At the r2SCAN meta-GGA level, AlTi (P4/mmm, No. 123) shows a Fermi-level density of states D(EF) of the bulk crystal of 0.778 states/(eV atom).
At the r2SCAN meta-GGA level, TaAs (I41md) shows a Fermi-level density of states D(EF) of the bulk crystal of 0.0319 states/(eV atom).